C14H21NO [P2_1, no. 4] / r²SCAN+rVV10 / elastic constant C46: -1.0 GPa
Au2NaRb3As2 [Pm, no. 6] / r²SCAN+rVV10 / distance to the convex hull: 33 meV per atom / cohesive energy (E_coh): 2.72 eV atom⁻¹ / density: 5.72 g/cc / formation energy E_f calculated with spin–orbit coupling (SOC): -0.540 eV atom⁻¹
Pu2UTl2S6 [C2/m, no. 12] / HSE06 / calculated smallest direct band-gap energy Eg,dir: 2.06 eV
Mg3In3Ga2 [C2/m] / r²SCAN / N(EF): 0.38 per eV per atom
Li4O3H3I [P2_1/m, no. 11] / r²SCAN shifted to the HSE06 gap / nb(589 nm): 1.62 / n(589 nm) at 7° from the a axis: 1.63 / refractive index at 589 nm nearly normal to the ab plane: 1.64
Heusler Ru2MnGa [Fm-3m] / r²SCAN / incompressibility: 225 GPa
La2SrAs3 [P-3m1, no. 164] / r²SCAN+rVV10 / abs(CQ) for La: 8.25 MHz / highest ν_NQR(La): 1.77 MHz
Al3Mn4V [P4/mmm, no. 123] / r²SCAN / d ln M/d ln V: 1.02 / modulus of hydrostatic compression: 91.7 GPa
CrCaF5 [P2_1/c, no. 14] / r²SCAN+U / abs(CQ) for Cr: 18.0 MHz / highest ν_NQR(Cr): 9.01 MHz
BH3Se [Pmc2_1, no. 26] / r²SCAN+rVV10 / average electron effective mass: 0.49 m₀
FeMn2B2 [Cmmm, no. 65] / r²SCAN / electric field gradient Vzz at B: 0.06 ×10²¹ V/m² / EFG asymmetry parameter η at the B site: 0.02 / abs(CQ) for B: 0.057 MHz / highest ν_NQR(B): 0.029 MHz
Pt9RhZr2 [P4/mmm, no. 123] / r²SCAN / magnitude of ms(Rh) with SOC: 1.00 μ_B
Ru3NbZr2 [Cmmm, no. 65] / r²SCAN / L* value: 78 / color coordinate a*: 1 / yellowness (b*): -1 / CIELAB chroma C*: 1
C8H6F3IO6S [P-1, no. 2] / r²SCAN+rVV10 / effective electron mass in the a direction: 1.3 m₀ / electron effective mass at 5° from c*: 12 m₀
Rb2ThSnTe4 [P2/m], 119Sn Mössbauer spectrum / r²SCAN+rVV10 / Sn IS vs. CaSnO3 or SnO2: 3.73 mm/s / Mössbauer quadrupole splitting of tin: -0.29 mm/s / electric field gradient Vzz at Sn: 3.48 ×10²¹ V/m² / EFG asymmetry parameter η at the Sn site: 0.01
Cu2Rh3Ba [P6/mmm, no. 191] / r²SCAN / N(EF): 0.62 per eV per atom